First-principles data

With DFT-PBEsol, we obtain for a neutral Al-on-Sc antisite defect (Al_Sc) (site 3 of 3) in scandium aluminum nitride (Sc5Al2N7) (C2/m, No. 12) (42 atoms/cell) an average outward displacement of the defect's nearest neighbors of -0.075 angstrom and a maximum host-atom displacement of 0.108 angstrom.
With DFT-PBE, we obtain for a neutral Ge-on-C antisite defect (Ge_C) (site 1 of 5) in Si6C5Ge (P1, No. 1) (24 atoms/cell) an average outward displacement of the defect's nearest neighbors of 0.307 angstrom and a maximum host-atom displacement of 0.380 angstrom.
With DFT-r2SCAN, we obtain for a neutral Si vacancy defect (Vac_Si) in LiCrSi2O6 (C2/c, No. 15) (40 atoms/cell) an average outward displacement of the defect's nearest neighbors of 0.177 angstrom and a maximum host-atom displacement of 1.673 angstrom.
Calculations on a neutral Ge-on-Si antisite (site 1 of 2) in GeSi5N8 (I-4) (28-atom cell) with DFT-PBE yield an average outward displacement of the defect's nearest neighbors of 0.093 angstrom and a maximum host-atom displacement of 0.097 angstrom.
With DFT-PBEsol, we obtain for a neutral Si vacancy (site 1 of 3) in Ti4Si3Ge (P2/m) (32-atom cell) an average outward displacement of the defect's nearest neighbors of -0.017 angstrom and a maximum host-atom displacement of 0.105 angstrom.
With DFT-PBEsol, we obtain for a neutral Al-on-Ga antisite defect (Al_Ga) (next to 3 As and 1 P) in Ga2AlP2As (P3m1, No. 156) (24 atoms/cell) an average outward displacement of the defect's nearest neighbors of 0.003 angstrom and a maximum host-atom displacement of 0.011 angstrom.
Calculations on a neutral S vacancy defect (Vac_S) in NaCl-type cadmium(II) sulfide (32 atoms/cell) with DFT-r2SCAN yield an average outward displacement of the defect's nearest neighbors of 0.082 angstrom and a maximum host-atom displacement of 0.082 angstrom.
Calculations on a neutral S vacancy (site 4 of 4) in NbWMo2S8 (Pmm2) (24-atom cell) with PBE+D3(BJ) yield an average outward displacement of the defect's nearest neighbors of -0.052 angstrom and a maximum host-atom displacement of 0.092 angstrom.
Calculations on a neutral O vacancy defect (Vac_O) in scandium(III) oxide (R-3c, No. 167) (40 atoms/cell) with DFT-PBEsol yield an average outward displacement of the defect's nearest neighbors of 0.032 angstrom and a maximum host-atom displacement of 0.042 angstrom.
With DFT-r2SCAN, we obtain for a neutral Mg vacancy defect (Vac_Mg) in intermetallic Li2Mg (Cmcm, No. 63) (36 atoms/cell) an average outward displacement of the defect's nearest neighbors of -0.038 angstrom and a maximum host-atom displacement of 0.313 angstrom.
With DFT-r2SCAN, we obtain for a neutral N vacancy (next to 1 Al and 3 B) in AlBN2 (R3m) (28-atom cell) an average outward displacement of the defect's nearest neighbors of 0.113 angstrom and a maximum host-atom displacement of 0.381 angstrom.
Calculations on a neutral Ir vacancy in IrO2 (P42/mnm) (24-atom cell) with DFT-PBE yield an average outward displacement of the defect's nearest neighbors of 0.102 angstrom and a maximum host-atom displacement of 0.140 angstrom.
Calculations on a neutral Si vacancy defect (Vac_Si) (site 3 of 5) in ordered Sn0.125Si0.875 (Pmm2, No. 25) (32 atoms/cell) with DFT-PBE yield an average outward displacement of the defect's nearest neighbors of -0.032 angstrom and a maximum host-atom displacement of 0.115 angstrom.
With DFT-PBE, we obtain for a neutral N vacancy defect (Vac_N) (site 4 of 8) in GeSi2N4 (Pm, No. 6) (28 atoms/cell) an average outward displacement of the defect's nearest neighbors of -0.065 angstrom and a maximum host-atom displacement of 0.220 angstrom.
Calculations on a neutral Ti vacancy defect (Vac_Ti) in titanium niobium oxide (TiNbO4) (Cmmm, No. 65) (24 atoms/cell) with DFT (LDA) yield an average outward displacement of the defect's nearest neighbors of 0.176 angstrom and a maximum host-atom displacement of 0.217 angstrom.
With DFT-PBEsol, we obtain for a neutral In vacancy (11-fold site) in Ag2In3 (P-3m1) (30-atom cell) an average outward displacement of the defect's nearest neighbors of -0.088 angstrom and a maximum host-atom displacement of 0.285 angstrom.